DFT results

Crystal, Case, Method, Remark, Reaction energy [eV]
near-interface Si dangling bond with three Si back-bonds at HfSiO4/Si(001), "0.5 Å into the Si from interface 2, the lower (001) face of Si against HfSiO4, total charge 0, reaction: Si• + HCl → Si-Cl + H", HSE06 hybrid DFT, "one path at one site in one model; the released atom ends up bonded, not free; not checked against measurements", -1.32